First-principles data

1. rhombohedral ArBaO2Tl2 (R-3m): rev-vdW-DF2 heat of formation -1.2 eV atom⁻¹